We ran HSE06 on Ar_i in ordered AlSb0.125As0.875 (F-43m, No. 216) (an ordered alloy) and found that its distance from the Ar atom to its nearest neighbour, Al (charge 0) is 2.62 Å.